First-principles data

| Crystal | Space group | System | Theory | Remark | Result |
|---|---|---|---|---|---|
| (100)-oriented Co₃Sn₇ surface | Im3̄m, #229 | - | PET-MAD, on structures that it relaxed and DFT didn't | on (100), nearest to Co and Sn | dissociative adsorption barrier of gas-phase H₂ (MLIP, on MLIP-relaxed structures) 0.55 eV; MLIP activation barrier Ea for dissociation of adsorbed H₂ at MLIP-optimized geometries 1.40 eV; transition-state energy for H₂ dissociation (MLIP energies and geometries) 0.55 eV; dissociative adsorption energy of H₂ with fragments on neighboring sites, relaxed and evaluated with a machine-learned potential 0.15 eV |
| (001)-oriented Sc₄GeTe₄ surface | C2/m, #12 | - | r2SCAN+rVV10 | - | electron work function 4.9 eV |
| Ti2CuSb3 | P-4m2 | (001) surface | PBEsol | - | electron work function 4.5 eV |
| Li₂GeTeO₆ | R3, #146 | - | r2SCAN | - | modulus of rigidity 39 GPa; elastic modulus 103 GPa |
| (011̄1)-oriented La₂O₂Se surface | P3̄m1, #164 | - | HSE06, as a correction to r2SCAN+rVV10 | - | E_vac − E_VBM (HSE06) 5.22 eV; electron affinity χ calculated with HSE06 1.83 eV |
| Mg₃BeTe₄ | P4̄3m, #215 | - | r2SCAN | - | E_f -0.9 eV/atom |
| (111)-oriented La₄AgTe₃ surface | P2/c, #13 | - | r2SCAN+rVV10 | - | γ_surf 0.8 J/m² |
| Fe₃Pt | Fm3̄m, #225 | - | r2SCAN | - | mean formation energy of a set of vacancies 1.19 eV |
| (021)-oriented Fe₂Ni surface | Cmcm, #63 | - | r2SCAN | - | γ_surf 2.6 J/m² |
| U2AlC2 | I4/mmm | - | r2SCAN+rVV10 | - | net spin moment 0.0 μB per atom |
| Lu₂ZrO₅ | C2/c, #15 | element: O | r2SCAN | - | formation energy of a surface O vacancy 6.29 eV |
| Cd4TeSe2S | I-42m | - | DD-r2SCANH with spin-orbit coupling | - | calculated band gap 1.8 eV |
| Fe₂Si₃ | P3̄m1, #164 | - | PBEsol | - | bulk modulus B0 221 GPa |
| Ti₃O₄ | I4/mmm, #139 | - | r2SCAN | - | E_f -3.0 eV/atom |
| Sr₁₆Ge₇VO₃₂ | P1, #1 | - | r2SCANh | the magnetic order is undecided | net spin moment 0.0 μB per atom |
| beta-Pb₃V₂O₈ | - | - | HSE06 | - | calculated direct gap Eg^dir 4.19 eV |